Task: estimate the PBE0-D3(BJ) result for the gas-phase reaction BF3(PH3) → BF3 + PH3 (remark: a ligand is only loosely held).
Answer: reactant B-P distance to the leaving group 2.893 angstrom, total bond order to the leaving ligand (Wiberg-Mayer analysis) 0.16, QTAIM charge of the leaving ligand in the reactant 0.07 e and electronic dissociation energy to frozen fragments 22 kJ mol⁻¹